Simulation summary

## Bi4Ag3YBa2 (No. 115), neutral bismuth-on-silver antisite (Bi_Ag) (4-fold site), 30-atom supercell
r2SCAN meta-GGA results
average outward displacement of the defect's nearest neighbors: 0.398 angstrom
maximum host-atom displacement: 0.406 angstrom

## GaRhMn2 (No. 216), neutral gallium-on-manganese antisite (Ga_Mn) (next to 4 Mn and 4 Rh), 32-atom supercell
GGA-PBEsol results
remark: not the ground state
average outward displacement of the defect's nearest neighbors: -0.040 angstrom
maximum host-atom displacement: 0.066 angstrom

## AlZr4C3 (No. 194), neutral carbon vacancy (V_C) (site 1 of 2), 48-atom supercell
r2SCAN meta-GGA results
average outward displacement of the defect's nearest neighbors: 0.102 angstrom
maximum host-atom displacement: 0.103 angstrom

## Al2Ga3InN6 (No. 157), neutral indium-on-aluminum antisite (In_Al), 36-atom supercell
HSE06 hybrid DFT results
average outward displacement of the defect's nearest neighbors: 0.195 angstrom
maximum host-atom displacement: 0.205 angstrom

## Ga3In4PAs6 (No. 1), neutral arsenic-on-gallium antisite (As_Ga) (site 3 of 3), 28-atom supercell
r2SCAN meta-GGA results
average outward displacement of the defect's nearest neighbors: 0.128 angstrom
maximum host-atom displacement: 0.148 angstrom

## V2MoRu (P4/mmm), neutral V vacancy, 32-atom cell
r2SCAN meta-GGA results
average outward displacement of the defect's nearest neighbors: -0.004 angstrom
maximum host-atom displacement: 0.051 angstrom

## GaAu3Sr2 (No. 25), neutral gold vacancy (V_Au) (next to 1 Au and 2 Ga), 24-atom supercell
r2SCAN meta-GGA results
average outward displacement of the defect's nearest neighbors: 0.004 angstrom
maximum host-atom displacement: 0.054 angstrom

## InTiHf2N (No. 123), neutral titanium vacancy (V_Ti), 30-atom supercell
r2SCAN meta-GGA results
average outward displacement of the defect's nearest neighbors: -0.004 angstrom
maximum host-atom displacement: 0.057 angstrom

## Ba4GeP (Fddd), neutral Ge vacancy, 24-atom cell
GGA-PBEsol results
average outward displacement of the defect's nearest neighbors: 0.114 angstrom
maximum host-atom displacement: 0.124 angstrom

## cubic perovskite strontium ferrate(IV) (No. 221), neutral iron-on-strontium antisite (Fe_Sr), 35-atom supercell
r2SCAN meta-GGA results
average outward displacement of the defect's nearest neighbors: -0.026 angstrom
maximum host-atom displacement: 0.196 angstrom

## SnPb2SrTe4 (No. 123), neutral tin-on-tellurium antisite (Sn_Te) (next to 2 Pb and 4 Sn), 32-atom supercell
r2SCAN meta-GGA results
average outward displacement of the defect's nearest neighbors: -0.090 angstrom
maximum host-atom displacement: 0.135 angstrom

## In6GaAs5Sb2 (Cm), neutral As-on-In antisite (site 5 of 6), 42-atom cell
GGA-PBEsol results
average outward displacement of the defect's nearest neighbors: -0.029 angstrom
maximum host-atom displacement: 0.051 angstrom